Computed values

La$_2$GeI$_2$ (No. 164) by r²SCAN, of the electrons alone, at long wavelengths -> optical birefringence 1.275, index of refraction 3.236
BaHgPb (No. 194) by r2SCAN -> ρ 8.47 g/cc, formation energy with respect to competing phases 10 meV/atom, cohesive energy (E$_{coh}$) 2.41 eV atom⁻¹, density of states at the Fermi level 0.07 per eV per atom
Li$_2$PdH$_3$ (No. 166) by r2SCAN -> smallest principal plasma frequency 0.64 eV, largest plasma energy ħω_p along any direction 4.84 eV, √⟨v_F²⟩ 9.12 10⁵ m/s, ρ × λ 28.5 10⁻¹⁶ Ω m², best-axis resistivity scaling figure of merit ρ$_0$ × λ 19.2 10⁻¹⁶ Ω m², spin polarization of the current (negative for minority spin) 0.0 %
KTlCl (No. 63) by r²SCAN+rVV10 -> lowest principal plasma energy 0.01 eV, α$_{sol}$ (flat surface) 44 %, −ε′/ε″ (633 nm) 0.96, reflectivity R(λ = 633 nm) 59 %
ordered GaSe$_{0.25}$S$_{0.75}$ (No. 156) by HSE06 -> calculated minimum vertical gap between the valence and conduction bands 2.24 eV
SrSmO(BO$_3$) (No. 155) by r2SCAN -> formation energy from the elements -3.28 eV atom⁻¹
Ni$_2$BeSi$_2$ (No. 164) by r2SCAN -> ρ 5.41 g/cc, cohesive energy (E$_{coh}$) 4.96 eV atom⁻¹, density of states at the Fermi level 0.21 per eV per atom
PbNbS$_2$ (No. 187) by isotropic Eliashberg theory in PBEsol, with spin-orbit coupling -> superconducting transition temperature from isotropic Eliashberg theory including spin-orbit coupling 0.4 K